Calculated properties

Calculations on the reaction Cu(P(CH3)3)(acac)* → Cu(P(CH3)3)* + acac* on Al-terminated θ-CuAl2(001) (acac: acetylacetonate) with RPBE//rev-vdW-DF2 (remark: a bond is so stretched that an adsorbate may be little more than its pieces; the barrier may be too low, as DFT didn't follow the whole path) yield a reaction barrier measured from the adsorbed reactant of 0.17 eV. Calculations on Ge–Si bond oxidation by peracetic acid in water (GeH(SiH3)(OH)–SiH3 cluster model of SiGe) (stepwise oxidation mechanism, 3 additional explicit waters, etchant concentration 1 mol/L) with r²SCAN-D4/SMD//B3LYP-D4 (remark: this method missed its lab check) yield a Gibbs free energy of the reactant complex relative to the separated reactants at 25 °C of 15.1 kJ mol⁻¹, a Gibbs free energy change at 25 °C from the separated reactants to transition state 1 (Si-O bond-forming step) of 67.5 kJ mol⁻¹, a ΔG (separated reactants → intermediate, bond uncleaved, T = 25 °C) of 46.8 kJ mol⁻¹, a Gibbs energy of the second transition state relative to the separated reactants (Ge-O forms, Ge-Si breaks, O-O breaks and 2 H transfers, 25 °C) of 36.5 kJ/mol and a ΔG_PC relative to isolated reactants (T = 25 °C) of -420.3 kJ mol⁻¹.